According to HSE12s, the (100) surface plane of Zr$_{2}$Co$_{2}$Cu (space group #127) (13.2 Å film) has a vacuum work function of 3.50 eV.
According to HSE06, the (001) surface plane of Ta$_{6}$W$_{5}$Ru (space group #71) (6.8 Å film) has a vacuum work function of 4.94 eV.
According to r2SCAN, the (0001) surface of rhombohedral Ni3Se2 (space group R32) (4.7 Å film) has a vacuum work function of 5.27 eV.
According to HISS, the (001) surface plane of Au$_{6}$CuIn$_{2}$ (space group #136) (4.0 Å film) (remark: doubtful) has a vacuum work function of 3.99 eV.
At the HISS level, I substituting for S (next to 2 Mo and 1 V) in a sheet of MoVS4 (1 in 24) (remark: doubtful) shows a vacuum work function of 5.79 eV.
According to PBEsol, the (110) surface of InSb-IV (space group Cmcm) (13.0 Å film) has a vacuum work function of 4.48 eV. Experiment gives InSb (F-43m) a work function of 4.75 eV (single crystal, (110) face, n-type).
According to r2SCAN, the (10$\bar{1}$0) surface plane of Hf$_{3}$PtCu$_{2}$Zn$_{3}$ (space group #189) (5.9 Å film) has a vacuum work function of 3.72 eV.
According to rev-vdW-DF2, the (101) surface plane of TiW$_{2}$ (space group #139) (11.9 Å film) has a vacuum work function of 4.16 eV.